Calculated properties

Crystal & Space group & System & Theory & Computed band gap bowing parameter [eV] \\
\hline
SrZr0.75Hf0.25O3 & Pnma & random alloy & hybrid DFT (HSE06) & 0.22 \\
ZnSi0.25Ge0.75As2 & I-42d & random-alloy phase & hybrid DFT (HSE06) & 0.18 \\
CuB0.75Ga0.25S2 & I-42d & random-alloy phase & hybrid DFT (HSE06) & 0.12 \\
Zn0.375Cd0.625GeP2 & I-42d & random-alloy phase & hybrid DFT (HSE06) & 0.46 \\